First-principles data

Formula; Symmetry; System; Functional; Remark; Result
InGaS3; No. 36; under biaxial strain of +0.75% in the (010) plane; rVV10; -; frequency of the lowest Γ-point optical mode (negative values denote imaginary frequencies) 39.81 cm-1
Hf2Ti2O; No. 123; -; rev-vdW-DF2; -; frequency of the lowest Γ-point optical mode (negative values denote imaginary frequencies) 115.6 cm-1
ordered Hf0.5Ti0.5GeO4; No. 82; at a pressure of 2 GPa; PBEsol; -; "frequency of the lowest Γ-point optical mode (negative values denote imaginary frequencies) 141.5 cm-1; average electronic part of the relative permittivity 5.664; mean long-wavelength refractive index 2.380; ne − no -0.096"
ThCr2Si2-type LaNi2As2; -; +1.5% (001) biaxial strain, out-of-plane dimension fixed; HSE06; -; frequency of the lowest Γ-point optical mode (negative values denote imaginary frequencies) 27.52 cm-1
Nb3Cu2; No. 139; -; SevenNet-0 (machine-learned potential); doubtful: it relaxed to a cell whose proportions differ from the given one's by over 8%; frequency of the lowest Γ-point optical mode (negative values denote imaginary frequencies) 89.76 cm-1
ScAs3Te6; No. 160; -; HSE06+D3(BJ); -; frequency of the lowest Γ-point optical mode (negative values denote imaginary frequencies) 17.54 cm-1
HfTiNb8; Cmmm; -; PBEsol; -; frequency of the lowest Γ-point optical mode (negative values denote imaginary frequencies) 34.72 cm-1
BaLuPd2Ga2; No. 164; -; HSE06; -; frequency of the lowest Γ-point optical mode (negative values denote imaginary frequencies) 52.51 cm-1
ordered Rb0.5Li0.5Cl; No. 129; uniaxially strained by +1.6% along [001]; r²SCAN; -; "frequency of the lowest Γ-point optical mode (negative values denote imaginary frequencies) 40.34 cm-1; average electronic part of the relative permittivity 2.424; mean long-wavelength refractive index 1.557; ne − no -0.018"
BaCa2SeO6; R-3; -1% biaxial strain in the (0001) plane; PBE0; -; frequency of the lowest Γ-point optical mode (negative values denote imaginary frequencies) 94.38 cm-1
MgAl2HfO6; R3; on the lattice of MgGa2HfO6; PBEsol; -; frequency of the lowest Γ-point optical mode (negative values denote imaginary frequencies) 174.2 cm-1
Zr2RuSi2; No. 71; uniaxially strained by -1% along [001]; PET-OMat-S (machine-learned potential); -; frequency of the lowest Γ-point optical mode (negative values denote imaginary frequencies) 159.9 cm-1
ZrRuAg2; No. 139; -; SevenNet-l3i5 (machine-learned potential); -; frequency of the lowest Γ-point optical mode (negative values denote imaginary frequencies) 53.45 cm-1
Ca2PF; Pmmn; -; PBEsol; -; frequency of the lowest Γ-point optical mode (negative values denote imaginary frequencies) 95.32 cm-1
MgNb2O5; Cmcm; on the lattice of MgTi2O5; SevenNet-l3i5 (machine-learned potential); -; frequency of the lowest Γ-point optical mode (negative values denote imaginary frequencies) -109.0 cm-1
AgCu2AsSe4; No. 31; -; MACE-MPA-0 (machine-learned potential); -; frequency of the lowest Γ-point optical mode (negative values denote imaginary frequencies) 32.62 cm-1
Sr4CdO5; No. 139; -; r²SCAN+D4; -; "frequency of the lowest Γ-point optical mode (negative values denote imaginary frequencies) -50.45 cm-1; average electronic part of the relative permittivity 3.940; mean long-wavelength refractive index 1.985; ne − no -0.007"
ordered In0.5Al0.25Ga0.25S; No. 121; -; HSE06; -; frequency of the lowest Γ-point optical mode (negative values denote imaginary frequencies) 45.30 cm-1
ZrS2; No. 186; uniaxially strained by +3% along [11-20]; rVV10; -; frequency of the lowest Γ-point optical mode (negative values denote imaginary frequencies) 21.87 cm-1
MnCoS2; No. 115; -; LDA; -; frequency of the lowest Γ-point optical mode (negative values denote imaginary frequencies) 255.4 cm-1
Rb2SnZn2Te4; No. 12; -; r²SCAN; -; frequency of the lowest Γ-point optical mode (negative values denote imaginary frequencies) 41.15 cm-1
In3Al4P7; No. 160; uniaxially strained by +1.2% along [1-100]; r²SCAN; -; frequency of the lowest Γ-point optical mode (negative values denote imaginary frequencies) 38.84 cm-1
Ca3WO6; P21/c; +2.4% biaxial strain in the (100) plane, other dimensions held; HSE06; -; frequency of the lowest Γ-point optical mode (negative values denote imaginary frequencies) 56.08 cm-1
BeCdGe2As4; No. 82; uniaxially strained by -1% along [001]; PBEsol; -; frequency of the lowest Γ-point optical mode (negative values denote imaginary frequencies) 62.86 cm-1
Cu2Sb-type MnAlGe; No. 129; under biaxial strain of -2% in the (110) plane; MACE-MPA-0 (machine-learned potential); -; frequency of the lowest Γ-point optical mode (negative values denote imaginary frequencies) 126.8 cm-1
Mg6ZrS8; No. 225; -; PBEsol; -; "frequency of the lowest Γ-point optical mode (negative values denote imaginary frequencies) 86.94 cm-1; average electronic part of the relative permittivity 6.184; direction-averaged lattice contribution to the thermal conductivity at 300 K 3.838 W/m·K; average κL at 300 K (isotopically pure) 3.885 W/m·K; mean long-wavelength refractive index 2.487; ne − no 0.000"
YTlGeCl6; No. 149; -; PBEsol; -; "frequency of the lowest Γ-point optical mode (negative values denote imaginary frequencies) 27.09 cm-1; average electronic part of the relative permittivity 3.681; mean long-wavelength refractive index 1.919; ne − no -0.104"
ordered Ba0.5Sr0.5HfO3; No. 44; -; PBEsol; doubtful: two programs disagree under PBEsol; frequency of the lowest Γ-point optical mode (negative values denote imaginary frequencies) 11.66 cm-1
ZrS3; P21/m; +3% uniaxial strain along [010], other dimensions held; r²SCAN+D3(BJ); -; frequency of the lowest Γ-point optical mode (negative values denote imaginary frequencies) 80.54 cm-1
Y2CuZnAs2O2; P-4m2; +1.6% biaxial strain in the (110) plane; HSE06; -; frequency of the lowest Γ-point optical mode (negative values denote imaginary frequencies) 45.36 cm-1
SnPb3STeSe2; No. 25; uniaxially strained by +1% along [100]; PET-OMat-S (machine-learned potential); -; frequency of the lowest Γ-point optical mode (negative values denote imaginary frequencies) -33.75 cm-1
GeS2; I-42d; at 4 GPa; r²SCAN; -; "frequency of the lowest Γ-point optical mode (negative values denote imaginary frequencies) 117.0 cm-1; direction-averaged lattice contribution to the thermal conductivity at 300 K 7.102 W/m·K; lattice thermal conductivity perpendicular to the c axis at 300 K 5.554 W/m·K; lattice thermal conductivity κL along c at 300 K 10.20 W/m·K; average κL at 300 K (isotopically pure) 7.367 W/m·K"